Computed values

Crystal, Symmetry, Theory, r2SCAN Eg w/o SOC [eV]
Cs4GeBr6, R-3c, r²SCAN, 3.79
C9H7NO4, P21, r²SCAN, 2.54
Fr2HgSe, Fm-3m, r²SCAN, 1.88
Na2ZnRhF7, Imma, r²SCAN, 2.50
CsLaMo2O8, P-3m1, r²SCAN, 4.61
C9H15NOS, P-1, r²SCAN, 3.73
CdSb2O4, C2/m, r²SCAN, 2.82
Rb3TcN3, P21/c, r²SCAN, 1.45
Ba4Nb2O9, P-3m1, r²SCAN, 3.49
CHF2KO4S2, P21/c, r²SCAN, 5.67
BaMoON2, C2221, r²SCAN, 1.22
ordered GaI0.8Br0.2, I4, r²SCAN, 1.52
Na2Ni(CN)4·3H2O, P-1, r²SCAN, 2.30
Cs2Tl3NpO6, C2/m, r²SCAN, 1.08
Tl2PbCr2O8, R-3m, r²SCAN, 2.27
Rb2GeBr6, Fm-3m, r²SCAN, 0.90